{"formula": "Si13Sn", "sg": "Imm2", "case": "Ga_Si (site 1 of 7), 1 in 26", "xc": "PET-OMat-S (machine-learned potential)", "substitution energy [eV]": 0.36}
{"formula": "(010)-oriented scandium sesquisulfide surface", "sg": "C2/c", "case": "16.3 Å film", "xc": "WC", "remark": "doubtful: it includes the strain energy of another functional's geometry", "surface energy [J/m2]": 0.52}
{"formula": "(010)-oriented Ba2O2S2Si surface", "sg": "P2_1/m", "case": "15.1 Å film", "xc": "r2SCAN+D4", "remark": "doubtful: the cell isn't fully relaxed", "electron affinity [eV]": 1.98}
{"formula": "La2Pd6Sn", "sg": "P-3m1", "case": "(10-11) surface, 15.4 Å film", "xc": "DFT (r2SCAN)", "density of states within about 0.2 eV of the Fermi level [states/eV per atom]": 0.541}
{"formula": "BGaNP", "case": "Ge_Ga in a sheet, 1 in 8", "xc": "DFT (LDA)", "remark": "doubtful: it includes the strain energy of another functional's geometry", "substitution energy [eV]": 1.41}
{"formula": "(11-20)-oriented Cd2Hg2SSe3 surface", "sg": "P3m1", "case": "8.6 Å film", "xc": "DFT (PBEsol)", "calculated band gap [eV]": 1.15}
{"formula": "Zn3TeS2", "sg": "Cmc21", "xc": "DFT (r2SCAN)", "energy of formation [eV/atom]": -0.81}
{"formula": "V12Al3Ge", "sg": "Pmmm", "case": "Ga substituting for Al (site 2 of 2), 1 in 6", "xc": "r2SCAN-L", "remark": "doubtful: it includes the strain energy of another functional's geometry", "substitution energy [eV]": -0.07}
{"formula": "(010)-oriented magnesium telluride surface", "sg": "Pmmn", "case": "7.0 Å film", "xc": "PET-OMat-S (machine-learned potential)", "surface energy [J/m2]": 0.24}
{"formula": "(100)-oriented Ge2NiPd2Ru surface", "sg": "P4_2/nmc", "case": "3.7 Å film", "xc": "DFT (r2SCAN)", "density of states within about 0.2 eV of the Fermi level [states/eV per atom]": 0.684, "spin polarisation near the Fermi level [%]": -28.71, "largest spin moment on one atom [μB]": 0.985}
{"formula": "kesterite-type Cu2GeTe4Zn", "case": "Al_Ge, 1 in 5", "xc": "DFT (r2SCAN)", "remark": "doubtful", "substitution energy [eV]": -1.31}
{"formula": "AsCdSbSi", "sg": "I2_12_12_1", "xc": "DFT (r2SCAN)", "elastic Debye temperature [K]": 261.8}
{"formula": "Cu9NiPt2", "sg": "P-3m1", "xc": "SevenNet-0 (machine-learned potential)", "shear modulus (Hill average) [GPa]": 43.68, "Young's modulus (Hill average) [GPa]": 119.9, "elastic constant C11 [GPa]": 228.6, "elastic constant C12 [GPa]": 127.1, "elastic constant C13 [GPa]": 115.1, "elastic constant C33 [GPa]": 233.8}
{"formula": "In2GaAl3P6", "sg": "Pm", "case": "neutral Al vacancy (site 1 of 3), 24-atom cell, from the pure elements", "xc": "mBEEF", "remark": "doubtful: it includes the strain energy of another functional's geometry", "defect formation energy [eV]": 5.36}
{"formula": "bismuth orthosilicate", "sg": "I-43d", "case": "W_Bi, 1 in 8", "xc": "HISS", "remark": "doubtful: the result may have an error that comes from the set-up or the analysis", "largest spin moment on one atom [μB]": 1.644}
{"formula": "(001)-oriented FeIr2Ni8 surface", "sg": "C2/m", "case": "10.9 Å film", "xc": "HISS", "remark": "doubtful: the run may have ended in a false, metastable or unconverged electronic or spin state", "net moment [μB/atom]": 1.18}
{"formula": "CdZn2Se2Te", "sg": "Cm", "case": "neutral Se vacancy (next to 1 Cd and 3 Zn), 36-atom cell", "xc": "DFT (r2SCAN)", "calculated widest gap near the Fermi level [eV]": 1.616, "calculated gap between filled and empty levels [eV]": 1.616}
{"formula": "(100)-oriented CdHg2Te5Zn2 surface", "sg": "I-4m2", "case": "4.5 Å film", "xc": "DFT (LDA)", "ionization energy [eV]": 5.28}
{"formula": "Al2N6Sc3Y", "sg": "Pm", "xc": "hybrid DFT (HSE06)", "remark": "doubtful: it includes the strain energy of another functional's geometry", "energy of mixing from YSc5N6 and YAl5N6 in the P2/m structure [meV/atom]": 84.77}
{"formula": "HfOZr", "sg": "P3m1", "xc": "DFT (PBEsol)", "density of states within about 0.4 eV of the Fermi level [states/eV per atom]": 0.320}
{"formula": "O11SrTa4", "sg": "P6_322", "case": "Ca_Ta (site 2 of 2), 1 in 8", "xc": "hybrid DFT (HSE06)", "calculated widest gap near the Fermi level [eV]": 2.270, "calculated gap between filled and empty levels [eV]": 0.165, "net spin moment of the cell [μB]": 3, "largest spin moment on one atom [μB]": 0.454}
{"formula": "AsBiLa4Se2", "sg": "P2/m", "xc": "DFT (r2SCAN)", "energy of formation [eV/atom]": -1.92}
{"formula": "SSb4Sc5", "sg": "I4/mmm", "xc": "hybrid DFT (HSE06)", "calculated band gap [eV]": 0.00}
{"formula": "K2AgAuTe2", "sg": "P-6m2", "case": "(11-20) surface, 7.0 Å film", "xc": "hybrid DFT (HSE06)", "calculated smallest direct gap [eV]": 2.225}